DFT results

hexagonal MgZrSe2 (space group P6_3/mmc, hexagonal) | HISS | mean electron effective mass: 0.53 m_e
rhombohedral Zn2In2O5 (space group R3m, rhombohedral) | N12 | mean electron effective mass: 0.19 m_e
monoclinic C3N2H4I (space group C2/m, monoclinic), freestanding sheet, thickness of 2 layers | DFT-LDA | mean electron effective mass: 5.41 m_e
ordered In0.5Al0.375Ga0.125S0.75Se0.25, freestanding sheet | r²SCAN | mean electron effective mass: 0.34 m_e
Ag3AuAl4O8 (space group Imm2) | r²SCAN | mean electron effective mass: 0.59 m_e
hexagonal B4As3P (space group P6_3mc, hexagonal) | r²SCAN | mean electron effective mass: 0.31 m_e
Cd6Te5Se (space group Cm) | r²SCAN | mean electron effective mass: 0.09 m_e
Sc2Ga3AlN6 (space group C2/m) | GGA-PBEsol | mean electron effective mass: 0.57 m_e